Calculated properties

| Formula | Case | Theory | Remark | ⁷¹Ga QCC (C_Q) [MHz] |
|---|---|---|---|---|
| amorphous In-Ga-O with In:Ga = 1:5 | Ga atom (bonded to 5 O; 3.27 Å from the defect) at interstitial H (charge -1; as H on metal; nearest metals Ga at 1.6 Å, In at 2.3 Å, Ga at 3.0 Å, In at 3.1 Å and Ga at 3.2 Å) | LAK on r2SCAN geometries | such values missed their lab check; a learned potential made the glass; usually not the lowest form at this charge; the sign means little, as η is near 1 | 10.3 |